VWTi2Si4 (Pmm2) / SevenNet-l3i5 (machine-learned potential) / ΔE_f: -0.41 eV/atom